{"formula": "MgZn₃O₄", "sg": "Cm, #8", "case": "under +3.6% shear between [010] and [100]", "xc": "r2SCAN meta-GGA", "average nearest-neighbor distance ⟨dNN⟩ [Å]": 1.967, "minimum first-shell distance around Zn [Å]": 1.970, "largest Zn–ligand distance in the first coordination shell [Å]": 1.995}
{"formula": "SbTe₄", "sg": "P4/mcc, #124", "case": "-2.25% equibiaxial strain in (001), other strain components zero", "xc": "DFT (PBE)", "average nearest-neighbor distance ⟨dNN⟩ [Å]": 2.954, "minimum first-shell distance around Te [Å]": 2.888, "largest Te–ligand distance in the first coordination shell [Å]": 2.888}
{"formula": "Zn₂SeTe", "sg": "P4̄m2, #115", "case": "+2% strain along [110], no Poisson relaxation", "xc": "DFT (PBE)", "average nearest-neighbor distance ⟨dNN⟩ [Å]": 2.571, "minimum first-shell distance around Te [Å]": 2.659, "largest Te–ligand distance in the first coordination shell [Å]": 2.659}
{"formula": "GeTiCSn", "sg": "P3m1", "case": "on the lattice of GeSiCSn", "xc": "DFT (PBEsol)", "average nearest-neighbor distance ⟨dNN⟩ [Å]": 2.139, "d_avg (Ti site to first-shell neighbours) [Å]": 1.963}
{"formula": "α-cesium chloride", "case": "+1.5% equibiaxial strain in (001), other strain components zero", "xc": "DFT (PBEsol)", "average nearest-neighbor distance ⟨dNN⟩ [Å]": 3.561, "minimum first-shell distance around Cl [Å]": 3.561, "largest Cl–ligand distance in the first coordination shell [Å]": 3.561}
{"formula": "BaMoO₃", "sg": "Pm3̄m, #221", "case": "keeping the BaBiO₃ lattice", "xc": "DFT (PBE)", "average nearest-neighbor distance ⟨dNN⟩ [Å]": 2.394, "mean Mo-site bond distance (CN = 6) [Å]": 2.211}
{"formula": "Bi₂FeAlO₆", "sg": "R3, #146", "case": "under +2.25% shear between [0001] and [112̄0]", "xc": "DFT (PBEsol)", "average nearest-neighbor distance ⟨dNN⟩ [Å]": 1.992, "minimum first-shell distance around Bi [Å]": 2.294, "largest Bi–ligand distance in the first coordination shell [Å]": 2.493}
{"formula": "rock-salt ScN", "sg": "Fm-3m", "case": "on the lattice of HfN", "xc": "DFT (PBEsol)", "average nearest-neighbor distance ⟨dNN⟩ [Å]": 2.245, "mean Sc-site bond distance (CN = 6) [Å]": 2.245}
{"formula": "calcium selenide (CaSe)", "sg": "Fm3̄m, #225", "case": "keeping the CaS lattice", "xc": "DFT (PBE)", "average nearest-neighbor distance ⟨dNN⟩ [Å]": 2.858, "mean Se-site bond distance (CN = 6) [Å]": 2.858}
{"formula": "fluorite calcium fluoride", "case": "keeping the CdF₂ lattice", "xc": "DFT (PBE)", "average nearest-neighbor distance ⟨dNN⟩ [Å]": 2.377, "mean Ca-site bond distance (CN = 8) [Å]": 2.377}
{"formula": "zinc-blende aluminium phosphide", "case": "-3% equibiaxial strain in (110), other strain components zero", "xc": "DFT (PBE)", "average nearest-neighbor distance ⟨dNN⟩ [Å]": 2.329, "minimum first-shell distance around Al [Å]": 2.329, "largest Al–ligand distance in the first coordination shell [Å]": 2.344}
{"formula": "GaAl₃N₄", "sg": "Pm, #6", "case": "+3.6% strain along [100], no Poisson relaxation", "xc": "DFT (PBEsol)", "average nearest-neighbor distance ⟨dNN⟩ [Å]": 1.919, "minimum first-shell distance around N [Å]": 1.911, "largest N–ligand distance in the first coordination shell [Å]": 1.980}
{"formula": "TiCrN₂", "sg": "P3̄m1, #164", "case": "+1% equibiaxial strain in (0001), other strain components zero", "xc": "DFT (PBEsol)", "average nearest-neighbor distance ⟨dNN⟩ [Å]": 2.071, "minimum first-shell distance around Ti [Å]": 2.094, "largest Ti–ligand distance in the first coordination shell [Å]": 2.116}
{"formula": "zinc(II) selenide (ZnSe)", "sg": "R3m, #160", "case": "keeping the ZnS lattice", "xc": "DFT (PBEsol)", "average nearest-neighbor distance ⟨dNN⟩ [Å]": 2.317, "mean Se-site bond distance (CN = 4) [Å]": 2.318}
{"formula": "Sr₄AgCuO₈", "sg": "C2/m, #12", "case": "-4.5% equibiaxial strain in (001), other strain components zero", "xc": "DFT (PBE)", "average nearest-neighbor distance ⟨dNN⟩ [Å]": 2.043, "minimum first-shell distance around O [Å]": 1.899, "largest O–ligand distance in the first coordination shell [Å]": 2.052}
{"formula": "α-pentatantalum trisilicide", "case": "-3% equibiaxial strain in (110), other strain components zero", "xc": "DFT (PBE)", "average nearest-neighbor distance ⟨dNN⟩ [Å]": 2.519, "minimum first-shell distance around Ta [Å]": 2.511, "largest Ta–ligand distance in the first coordination shell [Å]": 3.133}